Within TASK, the oxygen-vacancy–nitrogen complex near the interface of Al<sub>2</sub>O<sub>3</sub>-capped cation-terminated In<sub>0.5</sub>Ga<sub>0.5</sub>As(001) (depth 0.1 Å in In<sub>0.5</sub>Ga<sub>0.5</sub>As from interface 1, upper cation-terminated In<sub>0.5</sub>Ga<sub>0.5</sub>As(001)/Al<sub>2</sub>O<sub>3</sub> interface) (remark: one site in one model; shallow levels aren't counted; includes a wider rearrangement of the stack) is found to have a charge state with minimum formation energy at the In<sub>0.5</sub>Ga<sub>0.5</sub>As VBM of 1 e and a stable charge state for the Fermi level at the In<sub>0.5</sub>Ga<sub>0.5</sub>As conduction band minimum of -1 e.
P at the In site near the interface of pseudomorphic In<sub>0.5</sub>Ga<sub>0.5</sub>As on an InP(001) substrate (at a depth of 1.0 Å in the InP from interface 1, with 2 As + 2 P as nearest neighbors) was studied in DFT (r2SCAN) (remark: one site in one model; shallow levels aren't counted), where its charge state with minimum formation energy at the In<sub>0.5</sub>Ga<sub>0.5</sub>As VBM equals 2 e and its stable charge state for the Fermi level at the In<sub>0.5</sub>Ga<sub>0.5</sub>As conduction band minimum equals 1 e.